Relaxed structures from a DFT study of Si(CH3)2 adsorbed on Al/Cu-terminated η2-CuAl(001) (axes b < c < a)

They can include metastable forms and reference structures, such as a clean host or a free molecule. Learned potentials proposed many of the starting structures, and made any amorphous part.

A slab (Al60C2Cu55H6Si), relaxed in rev-vdW-DF2 with the first 80 atoms held:
124
Lattice="11.861 0 0 -5.7262 10.3872 0 0 0 27.5" pbc="T T F"
Al 3.222 1.439 6
Cu 5.719 1.651 6.026
Al -0.295 3.516 6
Cu 2.202 3.728 6.026
Al 8.048 5.594 6
Cu -1.315 5.806 6.026
Al 4.531 7.671 6
Cu 7.028 7.883 6.026
Al 1.013 9.749 6
Cu 3.511 9.961 6.026
Al 8.217 1.863 6.053
Al 4.699 3.94 6.053
Al 1.182 6.018 6.053
Al -2.335 8.095 6.053
Al 6.008 10.173 6.053
Cu 1.074 1.818 7.314
Cu 9.417 3.895 7.314
Cu 5.9 5.973 7.314
Cu 2.382 8.05 7.314
Cu -1.135 10.128 7.314
Cu 10.333 1.429 7.399
Cu 6.815 3.507 7.399
Cu 3.298 5.584 7.399
Cu -0.219 7.662 7.399
Cu -3.737 9.739 7.399
Al 5.745 1.694 8.638
Al 2.228 3.772 8.638
Al -1.29 5.849 8.638
Al 7.054 7.926 8.638
Al 3.536 10.004 8.638
Al 2.954 0.985 8.86
Al -0.563 3.063 8.86
Al 7.78 5.14 8.86
Al 4.263 7.217 8.86
Al 0.745 9.295 8.86
Al 0.163 0.276 9.083
Al 8.507 2.353 9.083
Al 4.989 4.431 9.083
Al 1.472 6.508 9.083
Al -2.046 8.586 9.083
Cu 7.436 0.541 10.321
Cu 3.919 2.618 10.321
Cu 0.401 4.696 10.321
Cu -3.116 6.773 10.321
Cu 5.227 8.851 10.321
Cu 4.834 0.152 10.406
Cu 1.317 2.229 10.406
Cu -2.201 4.307 10.406
Cu 6.143 6.384 10.406
Cu 2.625 8.462 10.406
Al 9.552 0.107 11.668
Cu 0.189 0.319 11.694
Al 2.686 0.531 11.72
Al 6.035 2.185 11.668
Cu 8.532 2.397 11.694
Al -0.832 2.608 11.72
Al 2.517 4.262 11.668
Cu 5.015 4.474 11.694
Al 7.512 4.686 11.72
Al -1 6.34 11.668
Cu 1.497 6.551 11.694
Al 3.995 6.763 11.72
Al -4.518 8.417 11.668
Cu -2.02 8.629 11.694
Al 0.477 8.841 11.72
Cu 7.404 0.486 12.982
Cu 3.886 2.564 12.982
Cu 0.369 4.641 12.982
Cu -3.148 6.718 12.982
Cu 5.195 8.796 12.982
Cu 4.802 0.097 13.067
Cu 1.284 2.175 13.067
Cu -2.233 4.252 13.067
Cu 6.111 6.33 13.067
Cu 2.593 8.407 13.067
Al 0.214 0.362 14.305
Al 8.557 2.44 14.305
Al 5.04 4.517 14.305
Al 1.523 6.595 14.305
Al -1.995 8.672 14.305
Al 5.807 1.759 14.515
Al -1.249 5.924 14.522
Al 7.094 7.995 14.537
Al 3.575 10.075 14.532
Al 2.218 3.791 14.609
Al -0.581 3.125 14.737
Al 3.02 1.023 14.799
Al 7.805 5.19 14.759
Al 4.295 7.272 14.759
Al 0.779 9.348 14.756
Cu 10.256 1.289 16.073
Cu 4.154 3.043 16.063
Cu 6.723 3.362 16.096
Cu 3.218 5.447 16.067
Cu -0.302 7.529 16.062
Cu -3.812 9.606 16.074
Cu 7.694 0.989 16.197
Cu 0.66 5.156 16.175
Cu -2.858 7.209 16.172
Cu 5.495 9.305 16.188
Al 0.642 1.065 17.099
Al 8.95 3.083 17.112
Al 5.409 5.157 17.109
Al 1.896 7.239 17.119
Al -1.627 9.284 17.15
Cu -0.446 3.233 17.232
Cu 3.09 1.13 17.338
Al 5.496 1.313 17.314
Cu 7.873 5.3 17.264
Al -1.507 5.47 17.312
Cu 4.357 7.386 17.263
Al 6.83 7.55 17.317
Cu 0.83 9.46 17.262
Al 3.307 9.627 17.31
Al 2.023 3.595 17.577
Si 3.18 2.387 19.337
H 5.453 3.561 19.488
C 4.74 3.083 20.179
H 1.155 1.319 20.378
C 2.162 1.592 20.726
H 5.282 2.287 20.716
H 4.435 3.838 20.922
H 2.656 0.676 21.088
H 2.063 2.284 21.578

A slab (Al60C2Cu55H6Si), relaxed in rev-vdW-DF2 with the first 80 atoms held:
124
Lattice="11.861 0 0 -5.7262 10.3872 0 0 0 27.5" pbc="T T F"
Al 3.222 1.439 6
Cu 5.719 1.651 6.026
Al -0.295 3.516 6
Cu 2.202 3.728 6.026
Al 8.048 5.594 6
Cu -1.315 5.806 6.026
Al 4.531 7.671 6
Cu 7.028 7.883 6.026
Al 1.013 9.749 6
Cu 3.511 9.961 6.026
Al 8.217 1.863 6.053
Al 4.699 3.94 6.053
Al 1.182 6.018 6.053
Al -2.335 8.095 6.053
Al 6.008 10.173 6.053
Cu 1.074 1.818 7.314
Cu 9.417 3.895 7.314
Cu 5.9 5.973 7.314
Cu 2.382 8.05 7.314
Cu -1.135 10.128 7.314
Cu 10.333 1.429 7.399
Cu 6.815 3.507 7.399
Cu 3.298 5.584 7.399
Cu -0.219 7.662 7.399
Cu -3.737 9.739 7.399
Al 5.745 1.694 8.638
Al 2.228 3.772 8.638
Al -1.29 5.849 8.638
Al 7.054 7.926 8.638
Al 3.536 10.004 8.638
Al 2.954 0.985 8.86
Al -0.563 3.063 8.86
Al 7.78 5.14 8.86
Al 4.263 7.217 8.86
Al 0.745 9.295 8.86
Al 0.163 0.276 9.083
Al 8.507 2.353 9.083
Al 4.989 4.431 9.083
Al 1.472 6.508 9.083
Al -2.046 8.586 9.083
Cu 7.436 0.541 10.321
Cu 3.919 2.618 10.321
Cu 0.401 4.696 10.321
Cu -3.116 6.773 10.321
Cu 5.227 8.851 10.321
Cu 4.834 0.152 10.406
Cu 1.317 2.229 10.406
Cu -2.201 4.307 10.406
Cu 6.143 6.384 10.406
Cu 2.625 8.462 10.406
Al 9.552 0.107 11.668
Cu 0.189 0.319 11.694
Al 2.686 0.531 11.72
Al 6.035 2.185 11.668
Cu 8.532 2.397 11.694
Al -0.832 2.608 11.72
Al 2.517 4.262 11.668
Cu 5.015 4.474 11.694
Al 7.512 4.686 11.72
Al -1 6.34 11.668
Cu 1.497 6.551 11.694
Al 3.995 6.763 11.72
Al -4.518 8.417 11.668
Cu -2.02 8.629 11.694
Al 0.477 8.841 11.72
Cu 7.404 0.486 12.982
Cu 3.886 2.564 12.982
Cu 0.369 4.641 12.982
Cu -3.148 6.718 12.982
Cu 5.195 8.796 12.982
Cu 4.802 0.097 13.067
Cu 1.284 2.175 13.067
Cu -2.233 4.252 13.067
Cu 6.111 6.33 13.067
Cu 2.593 8.407 13.067
Al 0.214 0.362 14.305
Al 8.557 2.44 14.305
Al 5.04 4.517 14.305
Al 1.523 6.595 14.305
Al -1.995 8.672 14.305
Al 5.786 1.756 14.529
Al 2.27 3.836 14.532
Al -1.227 5.919 14.515
Al 3.58 10.071 14.527
Al 7.038 7.946 14.615
Al 2.991 1.037 14.733
Al 7.827 5.146 14.72
Al 4.245 7.28 14.743
Al -0.535 3.109 14.754
Al 0.767 9.339 14.758
Cu -2.893 7.169 16.032
Cu -3.779 9.607 15.985
Cu 10.246 1.289 16.068
Cu 6.724 3.36 16.069
Cu 3.223 5.444 16.07
Cu -0.35 7.547 16.096
Cu 7.679 0.963 16.17
Cu 4.187 3.056 16.184
Cu 0.659 5.131 16.166
Cu 5.512 9.28 16.201
Al 0.589 0.959 17.109
Al 8.922 3.07 17.119
Al 5.448 5.199 17.117
Al 1.882 7.217 17.11
Cu 3.034 1.115 17.22
Cu 7.877 5.298 17.203
Cu 4.372 7.382 17.244
Al 5.457 1.206 17.258
Cu -0.474 3.217 17.255
Al 2.001 3.37 17.299
Al -1.524 5.497 17.286
Cu 0.803 9.42 17.267
Al 3.305 9.614 17.304
Al 6.927 7.662 17.616
Al -1.772 9.098 17.581
Si -3.346 8.415 19.406
H 1.448 0.338 19.907
H -2.51 6.126 20.117
C -3.961 9.85 20.496
C -2.833 7.047 20.626
H -4.814 9.524 21.112
H -3.158 10.182 21.174
H -3.676 6.789 21.287
H -2.001 7.398 21.258

A slab (Al60C2Cu55H6Si), relaxed in rev-vdW-DF2 with the first 80 atoms held:
124
Lattice="11.861 0 0 -5.7262 10.3872 0 0 0 27.5" pbc="T T F"
Al 3.222 1.439 6
Cu 5.719 1.651 6.026
Al -0.295 3.516 6
Cu 2.202 3.728 6.026
Al 8.048 5.594 6
Cu -1.315 5.806 6.026
Al 4.531 7.671 6
Cu 7.028 7.883 6.026
Al 1.013 9.749 6
Cu 3.511 9.961 6.026
Al 8.217 1.863 6.053
Al 4.699 3.94 6.053
Al 1.182 6.018 6.053
Al -2.335 8.095 6.053
Al 6.008 10.173 6.053
Cu 1.074 1.818 7.314
Cu 9.417 3.895 7.314
Cu 5.9 5.973 7.314
Cu 2.382 8.05 7.314
Cu -1.135 10.128 7.314
Cu 10.333 1.429 7.399
Cu 6.815 3.507 7.399
Cu 3.298 5.584 7.399
Cu -0.219 7.662 7.399
Cu -3.737 9.739 7.399
Al 5.745 1.694 8.638
Al 2.228 3.772 8.638
Al -1.29 5.849 8.638
Al 7.054 7.926 8.638
Al 3.536 10.004 8.638
Al 2.954 0.985 8.86
Al -0.563 3.063 8.86
Al 7.78 5.14 8.86
Al 4.263 7.217 8.86
Al 0.745 9.295 8.86
Al 0.163 0.276 9.083
Al 8.507 2.353 9.083
Al 4.989 4.431 9.083
Al 1.472 6.508 9.083
Al -2.046 8.586 9.083
Cu 7.436 0.541 10.321
Cu 3.919 2.618 10.321
Cu 0.401 4.696 10.321
Cu -3.116 6.773 10.321
Cu 5.227 8.851 10.321
Cu 4.834 0.152 10.406
Cu 1.317 2.229 10.406
Cu -2.201 4.307 10.406
Cu 6.143 6.384 10.406
Cu 2.625 8.462 10.406
Al 9.552 0.107 11.668
Cu 0.189 0.319 11.694
Al 2.686 0.531 11.72
Al 6.035 2.185 11.668
Cu 8.532 2.397 11.694
Al -0.832 2.608 11.72
Al 2.517 4.262 11.668
Cu 5.015 4.474 11.694
Al 7.512 4.686 11.72
Al -1 6.34 11.668
Cu 1.497 6.551 11.694
Al 3.995 6.763 11.72
Al -4.518 8.417 11.668
Cu -2.02 8.629 11.694
Al 0.477 8.841 11.72
Cu 7.404 0.486 12.982
Cu 3.886 2.564 12.982
Cu 0.369 4.641 12.982
Cu -3.148 6.718 12.982
Cu 5.195 8.796 12.982
Cu 4.802 0.097 13.067
Cu 1.284 2.175 13.067
Cu -2.233 4.252 13.067
Cu 6.111 6.33 13.067
Cu 2.593 8.407 13.067
Al 0.214 0.362 14.305
Al 8.557 2.44 14.305
Al 5.04 4.517 14.305
Al 1.523 6.595 14.305
Al -1.995 8.672 14.305
Al 5.789 1.754 14.548
Al 2.258 3.839 14.548
Al -1.242 5.909 14.53
Al 3.566 10.075 14.53
Al 7.056 7.931 14.624
Al 7.834 5.15 14.736
Al 4.246 7.27 14.736
Al 2.995 1.054 14.8
Al -0.533 3.12 14.75
Al 0.781 9.35 14.75
Cu 10.238 1.309 16.068
Cu 6.722 3.381 16.086
Cu 3.233 5.442 16.086
Cu -2.857 7.202 16.11
Cu -0.279 7.521 16.068
Cu 5.477 9.284 16.11
Cu -3.816 9.604 16.11
Cu 7.708 1.001 16.191
Cu 4.167 3.039 16.205
Cu 0.673 5.156 16.191
Al 0.598 1.117 17.006
Al -1.519 9.372 17.006
Al 8.934 3.106 17.119
Al 5.434 5.184 17.148
Al 1.925 7.246 17.119
Cu 7.876 5.33 17.241
Cu 4.383 7.393 17.241
Cu -0.48 3.275 17.26
Al -1.522 5.517 17.329
Cu 0.892 9.47 17.26
Al 3.357 9.64 17.329
Cu 3.03 1.113 17.379
Al 5.542 1.336 17.359
Al 2.012 3.421 17.359
Al 6.868 7.613 17.554
Si -3.887 9.487 18.75
H 11.609 0.445 19.436
H -1.701 8.306 19.438
C 0.683 0.099 19.907
C -2.455 8.959 19.908
H 1.196 0.972 20.335
H -1.937 9.83 20.335
H -2.914 8.377 20.726
H -5.332 9.803 20.724

A slab (Al60C2Cu55H6Si), relaxed in rev-vdW-DF2 with the first 80 atoms held:
124
Lattice="11.861 0 0 -5.7262 10.3872 0 0 0 27.5" pbc="T T F"
Al 3.222 1.439 6
Cu 5.719 1.651 6.026
Al -0.295 3.516 6
Cu 2.202 3.728 6.026
Al 8.048 5.594 6
Cu -1.315 5.806 6.026
Al 4.531 7.671 6
Cu 7.028 7.883 6.026
Al 1.013 9.749 6
Cu 3.511 9.961 6.026
Al 8.217 1.863 6.053
Al 4.699 3.94 6.053
Al 1.182 6.018 6.053
Al -2.335 8.095 6.053
Al 6.008 10.173 6.053
Cu 1.074 1.818 7.314
Cu 9.417 3.895 7.314
Cu 5.9 5.973 7.314
Cu 2.382 8.05 7.314
Cu -1.135 10.128 7.314
Cu 10.333 1.429 7.399
Cu 6.815 3.507 7.399
Cu 3.298 5.584 7.399
Cu -0.219 7.662 7.399
Cu -3.737 9.739 7.399
Al 5.745 1.694 8.638
Al 2.228 3.772 8.638
Al -1.29 5.849 8.638
Al 7.054 7.926 8.638
Al 3.536 10.004 8.638
Al 2.954 0.985 8.86
Al -0.563 3.063 8.86
Al 7.78 5.14 8.86
Al 4.263 7.217 8.86
Al 0.745 9.295 8.86
Al 0.163 0.276 9.083
Al 8.507 2.353 9.083
Al 4.989 4.431 9.083
Al 1.472 6.508 9.083
Al -2.046 8.586 9.083
Cu 7.436 0.541 10.321
Cu 3.919 2.618 10.321
Cu 0.401 4.696 10.321
Cu -3.116 6.773 10.321
Cu 5.227 8.851 10.321
Cu 4.834 0.152 10.406
Cu 1.317 2.229 10.406
Cu -2.201 4.307 10.406
Cu 6.143 6.384 10.406
Cu 2.625 8.462 10.406
Al 9.552 0.107 11.668
Cu 0.189 0.319 11.694
Al 2.686 0.531 11.72
Al 6.035 2.185 11.668
Cu 8.532 2.397 11.694
Al -0.832 2.608 11.72
Al 2.517 4.262 11.668
Cu 5.015 4.474 11.694
Al 7.512 4.686 11.72
Al -1 6.34 11.668
Cu 1.497 6.551 11.694
Al 3.995 6.763 11.72
Al -4.518 8.417 11.668
Cu -2.02 8.629 11.694
Al 0.477 8.841 11.72
Cu 7.404 0.486 12.982
Cu 3.886 2.564 12.982
Cu 0.369 4.641 12.982
Cu -3.148 6.718 12.982
Cu 5.195 8.796 12.982
Cu 4.802 0.097 13.067
Cu 1.284 2.175 13.067
Cu -2.233 4.252 13.067
Cu 6.111 6.33 13.067
Cu 2.593 8.407 13.067
Al 0.214 0.362 14.305
Al 8.557 2.44 14.305
Al 5.04 4.517 14.305
Al 1.523 6.595 14.305
Al -1.995 8.672 14.305
Al 5.779 1.771 14.527
Al 7.106 7.992 14.53
Al 3.568 10.057 14.545
Al 2.262 3.784 14.595
Al -1.294 5.889 14.589
Al -0.546 3.1 14.729
Al 3.018 1.008 14.752
Al 7.774 5.207 14.754
Al 4.297 7.265 14.752
Al 0.77 9.345 14.75
Cu 0.652 5.118 16.023
Cu 10.248 1.285 16.079
Cu 6.726 3.376 16.064
Cu 3.217 5.447 16.075
Cu -0.297 7.519 16.079
Cu -3.806 9.597 16.069
Cu 7.695 0.991 16.17
Cu 4.172 3.083 16.226
Cu -2.826 7.215 16.233
Cu 5.501 9.295 16.174
Al 0.619 1.023 17.102
Al 8.93 3.099 17.108
Al 5.426 5.163 17.13
Al 1.925 7.263 17.059
Al -1.611 9.32 17.13
Cu -0.471 3.233 17.189
Cu 3.045 1.163 17.262
Al 5.516 1.325 17.312
Cu 7.894 5.299 17.264
Cu 4.373 7.386 17.258
Al 6.845 7.545 17.313
Cu 0.844 9.469 17.254
Al 3.322 9.638 17.322
Al 2.044 3.454 17.53
Al -1.479 5.503 17.515
Si 0.353 4.522 19.135
H 1.099 7 19.305
C 1.107 6.094 19.936
H -0.573 2.484 20.3
H 2.139 5.917 20.274
C -0.216 3.473 20.619
H 0.486 6.337 20.814
H -1.036 3.98 21.151
H 0.617 3.331 21.326

A slab (Al60C2Cu55H6Si), relaxed in rev-vdW-DF2 with the first 80 atoms held:
124
Lattice="11.861 0 0 -5.7262 10.3872 0 0 0 27.5" pbc="T T F"
Al 3.222 1.439 6
Cu 5.719 1.651 6.026
Al -0.295 3.516 6
Cu 2.202 3.728 6.026
Al 8.048 5.594 6
Cu -1.315 5.806 6.026
Al 4.531 7.671 6
Cu 7.028 7.883 6.026
Al 1.013 9.749 6
Cu 3.511 9.961 6.026
Al 8.217 1.863 6.053
Al 4.699 3.94 6.053
Al 1.182 6.018 6.053
Al -2.335 8.095 6.053
Al 6.008 10.173 6.053
Cu 1.074 1.818 7.314
Cu 9.417 3.895 7.314
Cu 5.9 5.973 7.314
Cu 2.382 8.05 7.314
Cu -1.135 10.128 7.314
Cu 10.333 1.429 7.399
Cu 6.815 3.507 7.399
Cu 3.298 5.584 7.399
Cu -0.219 7.662 7.399
Cu -3.737 9.739 7.399
Al 5.745 1.694 8.638
Al 2.228 3.772 8.638
Al -1.29 5.849 8.638
Al 7.054 7.926 8.638
Al 3.536 10.004 8.638
Al 2.954 0.985 8.86
Al -0.563 3.063 8.86
Al 7.78 5.14 8.86
Al 4.263 7.217 8.86
Al 0.745 9.295 8.86
Al 0.163 0.276 9.083
Al 8.507 2.353 9.083
Al 4.989 4.431 9.083
Al 1.472 6.508 9.083
Al -2.046 8.586 9.083
Cu 7.436 0.541 10.321
Cu 3.919 2.618 10.321
Cu 0.401 4.696 10.321
Cu -3.116 6.773 10.321
Cu 5.227 8.851 10.321
Cu 4.834 0.152 10.406
Cu 1.317 2.229 10.406
Cu -2.201 4.307 10.406
Cu 6.143 6.384 10.406
Cu 2.625 8.462 10.406
Al 9.552 0.107 11.668
Cu 0.189 0.319 11.694
Al 2.686 0.531 11.72
Al 6.035 2.185 11.668
Cu 8.532 2.397 11.694
Al -0.832 2.608 11.72
Al 2.517 4.262 11.668
Cu 5.015 4.474 11.694
Al 7.512 4.686 11.72
Al -1 6.34 11.668
Cu 1.497 6.551 11.694
Al 3.995 6.763 11.72
Al -4.518 8.417 11.668
Cu -2.02 8.629 11.694
Al 0.477 8.841 11.72
Cu 7.404 0.486 12.982
Cu 3.886 2.564 12.982
Cu 0.369 4.641 12.982
Cu -3.148 6.718 12.982
Cu 5.195 8.796 12.982
Cu 4.802 0.097 13.067
Cu 1.284 2.175 13.067
Cu -2.233 4.252 13.067
Cu 6.111 6.33 13.067
Cu 2.593 8.407 13.067
Al 0.214 0.362 14.305
Al 8.557 2.44 14.305
Al 5.04 4.517 14.305
Al 1.523 6.595 14.305
Al -1.995 8.672 14.305
Al 5.782 1.758 14.531
Al 2.274 3.834 14.528
Al -1.257 5.92 14.528
Al 7.092 7.99 14.531
Al 3.553 10.033 14.59
Al 4.281 7.25 14.726
Al 0.765 9.326 14.726
Al 2.983 1.036 14.753
Al -0.529 3.12 14.768
Al 7.811 5.189 14.753
Cu 10.261 1.307 16.071
Cu 6.736 3.371 16.068
Cu 0.639 5.099 16.142
Cu 3.195 5.461 16.066
Cu -0.277 7.512 16.067
Cu -3.817 9.604 16.068
Cu 7.701 0.98 16.165
Cu 4.175 3.063 16.178
Cu -2.85 7.212 16.178
Cu 5.484 9.294 16.164
Al 0.591 0.989 17.137
Al 8.924 3.073 17.137
Al 5.397 5.152 17.114
Al -1.612 9.291 17.114
Cu 4.33 7.388 17.188
Cu 0.862 9.436 17.188
Cu 3.06 1.137 17.26
Al 5.535 1.318 17.311
Cu -0.472 3.217 17.288
Al 2.008 3.395 17.317
Cu 7.862 5.306 17.26
Al -1.514 5.474 17.317
Al 6.826 7.561 17.31
Al 1.75 6.979 17.414
Al 3.432 9.827 17.469
Si 2.572 8.361 19.296
H 4.682 7.088 19.938
H 0.444 9.603 19.941
C 3.876 7.609 20.471
C 1.286 9.14 20.472
H 3.381 6.89 21.145
H 0.889 8.359 21.141
H 4.325 8.407 21.084
H 1.771 9.912 21.09
